Computed values

According to PBE, Sn in R-3 has a mass density of 6.129 g/cm³, a mean nearest-neighbour (NN) spacing of 2.904 angstrom, a lattice parameter along the a axis of 11.51 angstrom, a cell parameter along the c axis of 6.729 angstrom and a smallest separation between any tin atom and another atom of 2.904 angstrom. Measurements on Sn (white, tetragonal, I41/amd) find a density of 7.31 g/cm³ (298 K). At the PBEsol level, As4B2Ba3 in P2_12_12_1 (under 2 GPa) shows a mean atomic volume of 28 Å³/atom. At the optB88-vdW level, 3R-MoSSe (-1% equibiaxial strain in (0001)) shows a min. optical phonon freq. at Γ (imag. as negative) of 199.1 cm⁻¹. According to PBEsol, Mo4N6RuZr in P3m1 (uniaxial strain ∥ [1-100]: -2%) has a density of states N(E) averaged over approximately EF ± 0.4 eV of 0.545 states/eV per atom.